According to PBEsol, monoclinic Ni2Cu4Sn7Sb (space group Pm, no. 6) has a ΔE_f of -0.09 eV per atom.
At the rigid-ion Morse (force field) level, the (11-20) surface of ilmenite-type calcium stannate (8.3 Å thick film) shows a specific surface energy of 1.68 J/m2.
At the r²SCAN level, a neutral gold vacancy in tetragonal Co2AuSe4 (space group I41/amd, no. 141) (28-atom supercell, elemental reference states) shows a ΔE_f of 0.44 eV.
According to r2SCAN+D3(BJ), neutral antisite selenium on the sulfur sublattice in trigonal TiPt2S2Se4 (space group P-3m1, no. 164) (supercell of 36 atoms) has a N(E) within ~0.4 eV of E_F of 0.288 states/eV per atom.